At the rSCAN level, LaY2Li2Ag (space group I4mm, no. 107) (remark: doubtful: it includes the strain energy of another functional's geometry) shows a mixing energy relative to LaY2Ag3 and LaY2Li3 in the P4/mmm structure of -19.62 meV atom⁻¹.